Computed values

GGA-PBEsol run on fluorite CaF2, neutral V_F defect, supercell of 24 atoms, under fluorine-rich conditions (remark: doubtful: it includes the strain energy of another functional's geometry) finished: defect formation energy = 6.67 eV